* CoNi [Pmmn, No. 59], neutral vacant Co site ($\mathrm{Va_{Co}}$) (next to 4 Co and 8 Ni), periodic cell with 24 atoms: DFT-r2SCAN avg. 1NN radial relaxation around the defect (+ outward, − inward) -0.021 Å, largest atomic shift in the host crystal 0.050 Å
* LiBi4Nb3O14 [C2/c], neutral Bi vacancy (7-fold site), 44-atom cell: DFT-HSE06 avg. 1NN radial relaxation around the defect (+ outward, − inward) 0.250 Å, largest atomic shift in the host crystal 1.052 Å
* Cu$_{2}$O$_{3}$ (copper sesquioxide) [Cmmm, No. 65], neutral vacant Cu site ($\mathrm{Va_{Cu}}$) (site 1 of 3), periodic cell with 30 atoms: DFT-r2SCAN avg. 1NN radial relaxation around the defect (+ outward, − inward) 0.144 Å, largest atomic shift in the host crystal 0.156 Å
* AgAuS [P2$_{1}$/m, No. 11], neutral vacant S site ($\mathrm{Va_{S}}$), periodic cell with 36 atoms: rVV10 avg. 1NN radial relaxation around the defect (+ outward, − inward) -0.232 Å, largest atomic shift in the host crystal 0.281 Å
* CrTiHfN$_{3}$ [P3m1, No. 156], neutral vacant Ti site ($\mathrm{Va_{Ti}}$), periodic cell with 24 atoms: DFT-r2SCAN (remark: not the ground state) avg. 1NN radial relaxation around the defect (+ outward, − inward) 0.091 Å, largest atomic shift in the host crystal 0.118 Å
* Ag$_{4}$CuIn [P4/mmm, No. 123], neutral vacant Ag site ($\mathrm{Va_{Ag}}$) (12-fold site), periodic cell with 24 atoms: DFT-r2SCAN avg. 1NN radial relaxation around the defect (+ outward, − inward) -0.037 Å, largest atomic shift in the host crystal 0.068 Å
* BaZn2Al [R3m], neutral Ba vacancy, 32-atom cell: DFT-r2SCAN avg. 1NN radial relaxation around the defect (+ outward, − inward) -0.018 Å, largest atomic shift in the host crystal 1.128 Å
* La2Pt3Zn4In [P-4m2], neutral Pt-on-Zn antisite (site 2 of 3), 30-atom cell: DFT-r2SCAN avg. 1NN radial relaxation around the defect (+ outward, − inward) 0.033 Å, largest atomic shift in the host crystal 0.122 Å
* LaRh$_{4}$Ge$_{2}$ [P4$_{2}$/mnm, No. 136], neutral vacant Rh site ($\mathrm{Va_{Rh}}$), periodic cell with 28 atoms: DFT-r2SCAN avg. 1NN radial relaxation around the defect (+ outward, − inward) -0.017 Å, largest atomic shift in the host crystal 0.074 Å
* LaNi$_{4}$Zn$_{2}$ [I4/mmm, No. 139], neutral Ni-on-Zn antisite defect ($\mathrm{Ni_{Zn}}$), periodic cell with 28 atoms: DFT-r2SCAN avg. 1NN radial relaxation around the defect (+ outward, − inward) -0.061 Å, largest atomic shift in the host crystal 0.085 Å
* InAl5As6 [P1], neutral Al vacancy (site 3 of 3), 36-atom cell: DFT-r2SCAN avg. 1NN radial relaxation around the defect (+ outward, − inward) -0.173 Å, largest atomic shift in the host crystal 0.320 Å
* VPd$_{14}$Al [P4/mmm, No. 123], neutral vacant Pd site ($\mathrm{Va_{Pd}}$) (site 2 of 5), periodic cell with 32 atoms: DFT-r2SCAN avg. 1NN radial relaxation around the defect (+ outward, − inward) -0.038 Å, largest atomic shift in the host crystal 0.056 Å
* CrFe$_{4}$Rh [F$\bar{4}$3m, No. 216], neutral Fe-on-Rh antisite defect ($\mathrm{Fe_{Rh}}$), periodic cell with 24 atoms: DFT-PBEsol (remark: doubtful) avg. 1NN radial relaxation around the defect (+ outward, − inward) -0.007 Å, largest atomic shift in the host crystal 0.014 Å
* CaHfO$_{3}$ (calcium hafnium oxide) [Imma, No. 74], neutral vacant Ca site ($\mathrm{Va_{Ca}}$), periodic cell with 30 atoms: DFT-r2SCAN avg. 1NN radial relaxation around the defect (+ outward, − inward) 0.179 Å, largest atomic shift in the host crystal 0.190 Å
* CaPd2Au10 [P-1], neutral Au vacancy (10-fold site), 26-atom cell: DFT-r2SCAN avg. 1NN radial relaxation around the defect (+ outward, − inward) -0.098 Å, largest atomic shift in the host crystal 0.189 Å
* MgCd$_{2}$SnO$_{4}$ [Amm2, No. 38], neutral Mg-on-Cd antisite defect ($\mathrm{Mg_{Cd}}$), periodic cell with 32 atoms: r2SCAN+D3(BJ) avg. 1NN radial relaxation around the defect (+ outward, − inward) -0.072 Å, largest atomic shift in the host crystal 0.187 Å
* Zr3CuAl3Si2 [P31m], neutral Si-on-Al antisite, 54-atom cell: DFT-r2SCAN avg. 1NN radial relaxation around the defect (+ outward, − inward) -0.016 Å, largest atomic shift in the host crystal 0.047 Å
* In$_{5}$Al$_{2}$Sb$_{7}$ [P1, No. 1], neutral vacant In site ($\mathrm{Va_{In}}$) (site 3 of 5), periodic cell with 42 atoms: DFT-r2SCAN avg. 1NN radial relaxation around the defect (+ outward, − inward) -0.322 Å, largest atomic shift in the host crystal 0.415 Å
* Ba$_{3}$SnS$_{4}$ [Pmm2, No. 25], neutral vacant S site ($\mathrm{Va_{S}}$) (next to 6 Ba), periodic cell with 32 atoms: DFT-r2SCAN avg. 1NN radial relaxation around the defect (+ outward, − inward) 0.141 Å, largest atomic shift in the host crystal 0.335 Å
* Pb$_{3}$Sn$_{2}$HgTe$_{6}$ [Pm, No. 6], neutral vacant Sn site ($\mathrm{Va_{Sn}}$) (site 1 of 2), periodic cell with 24 atoms: DFT-PBEsol avg. 1NN radial relaxation around the defect (+ outward, − inward) 0.024 Å, largest atomic shift in the host crystal 0.183 Å
* Pb$_{8}$S$_{5}$Se$_{3}$ [Pm, No. 6], neutral Pb-on-S antisite defect ($\mathrm{Pb_{S}}$) (site 1 of 5), periodic cell with 32 atoms: DFT-r2SCAN avg. 1NN radial relaxation around the defect (+ outward, − inward) 0.123 Å, largest atomic shift in the host crystal 0.234 Å
* Cd$_{5}$Zn$_{3}$Se$_{2}$Te$_{6}$ [R3m, No. 160], neutral vacant Zn site ($\mathrm{Va_{Zn}}$) (next to 3 Se and 1 Te), periodic cell with 48 atoms: DFT-r2SCAN avg. 1NN radial relaxation around the defect (+ outward, − inward) 0.084 Å, largest atomic shift in the host crystal 0.462 Å
* Y$_{2}$ScGaN$_{4}$ [C2/m, No. 12], neutral Y-on-Sc antisite defect ($\mathrm{Y_{Sc}}$), periodic cell with 32 atoms: DFT-r2SCAN avg. 1NN radial relaxation around the defect (+ outward, − inward) 0.068 Å, largest atomic shift in the host crystal 0.198 Å
* LaPdAuAg [R3m], neutral Pd vacancy, 32-atom cell: DFT-r2SCAN avg. 1NN radial relaxation around the defect (+ outward, − inward) -0.005 Å, largest atomic shift in the host crystal 0.119 Å
* TiSn$_{4}$S$_{2}$Se$_{8}$ [P3m1, No. 156], neutral S-on-Se antisite defect ($\mathrm{S_{Se}}$) (site 4 of 8), periodic cell with 45 atoms: HSE06+D3 avg. 1NN radial relaxation around the defect (+ outward, − inward) -0.024 Å, largest atomic shift in the host crystal 0.029 Å
* GeNO$_{2}$ [Pm, No. 6], neutral vacant O site ($\mathrm{Va_{O}}$) (site 3 of 4), periodic cell with 32 atoms: r2SCAN+D3(BJ) avg. 1NN radial relaxation around the defect (+ outward, − inward) -0.152 Å, largest atomic shift in the host crystal 0.204 Å
* TiW$_{2}$Al$_{5}$ [P4/mmm, No. 123], neutral Al-on-W antisite defect ($\mathrm{Al_{W}}$) (next to 12 Al), periodic cell with 32 atoms: DFT-r2SCAN avg. 1NN radial relaxation around the defect (+ outward, − inward) -0.008 Å, largest atomic shift in the host crystal 0.034 Å
* Ti$_{2}$NAs [P6$_{3}$/mmc, No. 194], neutral vacant As site ($\mathrm{Va_{As}}$), periodic cell with 32 atoms: DFT-r2SCAN avg. 1NN radial relaxation around the defect (+ outward, − inward) 0.022 Å, largest atomic shift in the host crystal 0.049 Å
* AgBGeO4 [I-4], neutral B vacancy, 28-atom cell: DFT-r2SCAN avg. 1NN radial relaxation around the defect (+ outward, − inward) 0.306 Å, largest atomic shift in the host crystal 0.599 Å
* AgNCO [P2$_{1}$/m, No. 11], neutral C-on-N antisite defect ($\mathrm{C_{N}}$), periodic cell with 32 atoms: r2SCAN+D3(BJ) avg. 1NN radial relaxation around the defect (+ outward, − inward) 0.036 Å, largest atomic shift in the host crystal 0.264 Å
* Co$_{4}$NiCu$_{3}$ [R$\bar{3}$m, No. 166], neutral vacant Co site ($\mathrm{Va_{Co}}$) (next to 6 Co and 6 Cu), periodic cell with 32 atoms: DFT-r2SCAN avg. 1NN radial relaxation around the defect (+ outward, − inward) -0.026 Å, largest atomic shift in the host crystal 0.066 Å
* RuPt$_{4}$Pd [P4/mmm, No. 123], neutral vacant Pd site ($\mathrm{Va_{Pd}}$), periodic cell with 54 atoms: DFT-r2SCAN avg. 1NN radial relaxation around the defect (+ outward, − inward) -0.051 Å, largest atomic shift in the host crystal 0.074 Å